When Al at the (11-23)[1-100] symmetric tilt grain boundary in hcp Ru (solute coverage 1.21 atoms/nm²) is calculated with DFT-PBEsol (remark: the same calculation in r2SCAN missed its lab check), the E_seg at the most stable site (reference: most stable site in bulk Ru, negative = bound) is -0.84 eV.